Computed values

According to MS-B86bl, AgAuPd16 in C2/m, no. 12 (remark: doubtful: it includes the strain energy of another functional's geometry) has a mixing energy relative to Pd8Au and Pd8Ag in the I4/mmm structure of -0.036 meV per atom.
At the HSE06 level, a W substitutional on vanadium (W_V) (site 1 of 3) in C3Ta2TiV3 in P3m1, no. 156 (1 of 12 replaced) shows a DOS near E_F (about ±0.4 eV) of 0.328 states/eV per atom.
At the LDA level, a Zr substitutional on Ac (Zr_Ac) in AcO3Sc in Imma, no. 74 (1 of 8 replaced) shows a cell spin magnetic moment of 0.995 μ_B.
At the TPSS level, a neutral Se vacancy (3-fold site) in a sheet of Mg2Al2S2Se3 (36-atom cell) shows a valence band maximum below the vacuum level of 4.87 eV.
According to TM, LaPo in Fm-3m has an average volume per atom of 35.5 Å³/atom.
At the HSE06 level, ScGa2AlN4 in Amm2 shows a calculated largest energy gap near the Fermi level of 3.686 eV and a calculated electronic gap between occupied and empty levels of 3.686 eV.
According to PET-MAD-S 1.6 (machine-learned potential), the (100) surface of TiIr2Ga in I4/mmm (6.1 Å film) has a surface energy σ of 2.41 J/m2.
According to HSE12, a neutral Te vacancy in MgPd5Te in P4/mmm (28-atom cell) has a DOS near E_F (about ±0.4 eV) of 0.278 states/eV per atom.
At the r²SCAN+rVV10 level, MoNbTe8V2 in Pmm2, no. 25 shows a DOS near E_F (about ±0.4 eV) of 0.410 states/eV per atom and a largest atomic spin magnetic moment of 1.306 μ_B.
At the HSE06 level, a Bi substitutional on Ge (Bi_Ge) (next to 4 Si) in Ge2SiSn in P-4m2, no. 115 (1 of 16 replaced) shows a substitution energy E_sub of 1.30 eV.
According to r²SCAN+D3(BJ)-ATM, a C substitutional on N (C_N) (site 3 of 8) in HfN8Ti5Zr2 in R3m, no. 160 (x_C = 4.17%) has a DOS near E_F (about ±0.4 eV) of 0.378 states/eV per atom.
According to HSE06, Hf substituting for V (site 2 of 2) in V2WMoSi8 in P2/m (1 in 4) has a DOS near E_F (about ±0.4 eV) of 0.239 states/eV per atom.
At the WC level, the neutral Ti vacancy (V_Ti) in Pd4Ti3 in R-3, no. 148 (28-atom supercell, Pd-rich conditions) (remark: doubtful: it includes the strain energy of another functional's geometry) shows an E_form of 0.63 eV.
According to LDA, HfS6TaZr in Cm, no. 8 has a DOS near E_F (about ±0.2 eV) of 0.331 states/eV per atom.
According to r2SCAN, a Ca substitutional on Sc (Ca_Sc) (9-fold site) in N2Sc4Te3 in Pnma, no. 62 (1 of 16 replaced) has a lattice parameter along the a axis of 6.918 angstrom, a b-axis length of 11.20 angstrom, a lattice constant c of 10.70 angstrom, an average bond length at the dopant site (2 nearest neighbors) of 2.299 angstrom and a per-atom volume change ΔV/V_0 of 1.558 %.
At the r²SCAN+SOC level, NbTi2 (001) in I4/mmm, no. 139 (8.7 Å thick) shows a WF of 3.34 eV.